Calculated properties

clean 2×1-reconstructed Si(001) surface, band of the Ge-Si stretch of SiH bonded to two Cl and Ge (mixed with the skeletal bend at SiH bonded to two Cl and Ge; one mode per cell) at the reacting site after the step SiH2Cl2(g) → SiHCl2* + H* (at neighbouring atoms of two dimers in one row (bare Ge and bare Ge)), 2.4 nm² cell; GGA-PBEsol (remark: not checked against measurements; the product may have lower forms; rough, from few k-points); sum of the two in-plane components of the infrared intensity per cell: 5.0 km/mol
a-InGaZnO4 (6.9 OH/nm²), band of the O-H stretch of OH bonded to Ga and In (2 modes per cell), 1.2 nm² cell; r2SCAN+rVV10 (remark: not checked against measurements; one small patch, and a learned potential made the glass); IR intensity per cell from the dynamic dipole normal to the surface: 41 km/mol